DFT results

| Compound | Space group | Case | Functional | Result |
|---|---|---|---|---|
| PrAg2In | Fm-3m, cubic | (110) slab | the study of adsorption in BEEF-vdW (on RPBE's structures) | spread of the adsorption energy of O over BEEF-vdW's ensemble 0.24 eV |
| rocksalt LaSb | Fm-3m, #225 | (100)-oriented surface, slab: large | the study of adsorption in BEEF-vdW (on RPBE's structures) | spread of the adsorption energy of O over BEEF-vdW's ensemble 0.32 eV |
| PrPt<sub>3</sub>B (praseodymium platinum boride) | P4mm, #99 | (111)-oriented surface | the study of adsorption in BEEF-vdW (on RPBE's structures) | spread of the adsorption energy of O over BEEF-vdW's ensemble 0.21 eV; spread of the adsorption energy of OOH over BEEF-vdW's ensemble 0.48 eV; spread of the adsorption energy of O less that of OOH over BEEF-vdW's ensemble 0.38 eV |
| Mg3Zr5 | Pmm2 | (011) surface, slab: large | the study of adsorption in BEEF-vdW (on RPBE's structures) | spread of the adsorption energy of O over BEEF-vdW's ensemble 0.24 eV |
| CrB-type YGe | Cmcm | (010) surface | the study of adsorption in BEEF-vdW (on RPBE's structures) | spread of the adsorption energy of O over BEEF-vdW's ensemble 0.39 eV |
| Sm<sub>3</sub>Pt<sub>8</sub>Ge<sub>3</sub> (samarium platinum germanide) | C2/m, #12 | (20-1)-oriented surface | the study of adsorption in BEEF-vdW (on RPBE's structures) | spread of the adsorption energy of O over BEEF-vdW's ensemble 0.37 eV; spread of the adsorption energy of CO over BEEF-vdW's ensemble 0.11 eV; spread of the adsorption energy of O less that of CO over BEEF-vdW's ensemble 0.41 eV |
| C54-TiSi<sub>2</sub> | - | (131)-oriented surface, slab: large | the study of adsorption in BEEF-vdW (on RPBE's structures) | spread of the adsorption energy of O over BEEF-vdW's ensemble 0.26 eV |
| TaZn3 | Pm-3m | (111) surface | the study of adsorption in BEEF-vdW (on RPBE's structures) | spread of the adsorption energy of O over BEEF-vdW's ensemble 0.21 eV |